First-principles data

r²SCAN predicts that Ca$_3$IrC$_4$ (space group C2/m, monoclinic) has a bulk modulus B$_0$ of 74 GPa.
r²SCAN predicts that Fe$_4$ZnGaC$_2$ (space group P$\bar{6}$m2, hexagonal) has a bulk modulus B$_0$ of 187 GPa.
r²SCAN gives ScNiZn$_5$ (space group P4/mmm, tetragonal) a bulk modulus B$_0$ of 94 GPa.
r²SCAN predicts that Nb$_2$CrMn$_3$ (space group R$\bar{3}$m, rhombohedral) has a bulk modulus B$_0$ of 132 GPa.
r²SCAN gives YNiGe (space group Pnma, orthorhombic) a bulk modulus B$_0$ of 112 GPa.
r²SCAN gives ErRh3Si2 (space group Imma, orthorhombic) a bulk modulus B$_0$ of 189 GPa.
r²SCAN gives SrCrO$_4$ (space group I4$_1$/amd, tetragonal) a bulk modulus B$_0$ of 67 GPa.
r²SCAN predicts that LuB$_2$C$_2$ (space group P4/mbm, tetragonal) has a bulk modulus B$_0$ of 193 GPa.
r²SCAN gives Zr2Cr2Si2C (space group C2/m) a bulk modulus B$_0$ of 156 GPa.
r²SCAN predicts that CoPtZn$_2$ (space group Fm$\bar{3}$m, cubic) has a bulk modulus B$_0$ of 161 GPa.
r²SCAN predicts that Sr$_2$Pt$_4$Al$_5$ (space group Fmmm, orthorhombic) has a bulk modulus B$_0$ of 82 GPa.
r²SCAN+rVV10 gives C$_6$H$_{16}$Cl$_2$N$_2$Pd (space group Cc, monoclinic) a bulk modulus B$_0$ of 14 GPa.
r²SCAN gives Ba$_2$SrGa (space group P4/mmm, tetragonal) a bulk modulus B$_0$ of 15 GPa.
r²SCAN predicts that YTi$_2$ (space group Cmcm, orthorhombic) has a bulk modulus B$_0$ of 63 GPa.
r²SCAN+rVV10 gives NiZr$_2$Te$_4$ (space group Cm, monoclinic) a bulk modulus B$_0$ of 56 GPa.
r²SCAN predicts that RhIrAl$_2$ (space group P4/mmm, tetragonal) has a bulk modulus B$_0$ of 234 GPa.